* elpasolite AlKCs2F6: r2SCAN average volume per atom 17.4 A^3/atom
* IrNb2B2 (Cmmm): PBE average volume per atom 12.1 A^3/atom
* AuBiGd2O6 (P-1): r2SCAN average volume per atom 14.4 A^3/atom
* Tl5Mo6Te8 (Amm2), no spin: r2SCAN average volume per atom 31.6 A^3/atom